First-principles data

Within PBEsol, an Au-on-Ag substitution (Au_Ag) (site 3 of 3) in CoAg (P-3m1) (doped with 16.7% gold) is found to have a D(E) averaged from about 0.4 eV below to about 0.4 eV above EF of 0.837 states/eV per atom, a spin polarization near the Fermi level of -58.75 %, a cell spin magnetic moment of 9.578 μB and a maximum atom-resolved spin moment of 1.709 μB.

A Pt-on-Ni substitution (Pt_Ni) in Y2NiGe3 (P6/mmm) (site fraction 1/4) was studied in r²SCAN, where its a-axis lattice constant equals 8.208 Å, its lattice constant c equals 4.086 Å, its mean dopant–neighbour distance over the 3 closest atoms equals 2.395 Å and its relative change in volume per atom equals 1.433 %.

Within LDA, MoWPt4 (Pmmn) (remark: doubtful: it includes the strain energy of another functional's geometry) is found to have an E_f of -0.39 eV per atom.

Ti3TaMo8 (Immm) was studied in r2SCAN+rVV10, where its D(E) averaged from about 0.4 eV below to about 0.4 eV above EF equals 0.731 states/eV per atom.

Within PBEsol, a neutral Te monovacancy (V_Te) (site 3 of 3) in Pb6SnSe4Te3 (Cm) (calculated in a cell of 42 atoms) is found to have a calculated E_gap (HOMO-LUMO) of 0.147 eV.

Within DD-RSH-CAM, a Ru-on-Ta substitution (Ru_Ta) in M'-type YTaO4 (site fraction 1/4) (remark: doubtful: differences from other cells or methods may come from unequal k-meshes, smearings or other settings) is found to have a maximum atom-resolved spin moment of 1.849 μB.

Within PBEsol, Cu substituting for Pb in β-PbO2 (P42/mnm) (1 in 8) (remark: doubtful: the moment doesn't fit the electron count, so bands are partly filled on this k-mesh) is found to have a cell spin magnetic moment of 0.503 μB and a maximum atom-resolved spin moment of 0.177 μB.

A neutral As-on-P antisite (As_P) in AlB3PAs3 (Pm) (calculated in a cell of 32 atoms) was studied in r²SCAN, where its average outward breathing displacement of the defect's nearest neighbours equals 0.082 Å and its maximum host-atom displacement equals 0.084 Å.

A neutral Te monovacancy (V_Te) (next to 1 Ag, 2 Ge and 3 La) in LaAgGeTe3 (P2_1/m) (calculated in a cell of 24 atoms) was studied in HSE06, where its calculated largest Eg near the Fermi energy equals 1.171 eV and its calculated E_gap (HOMO-LUMO) equals 1.171 eV.

Within r²SCAN, ZrTa7C4 (P3m1) is found to have an E_f of -0.71 eV per atom.

NbRu5Si4 (P4/mmm) was studied in r²SCAN, where its E_f equals -0.61 eV per atom.

Within PBEsol, a NbPt6Ni2(100) slab (C2/m) (5.5 Å thick film) is found to have a surface energy γ of 2.12 J/m^2.